DFT results

NiPTb in P63/mmc by r2SCAN meta-GGA → formation enthalpy -1.3 eV/atom
Cu2S2SeSn in Cmc21 by HSE06 hybrid DFT → calculated Eg 0.6 eV
LiTa3Os4 in R-3m, (0001) surface by r2SCAN meta-GGA → surface energy 3.0 J/m^2
B2HfO6Sr in P-31c by r2SCAN+rVV10 → formation enthalpy -3.2 eV/atom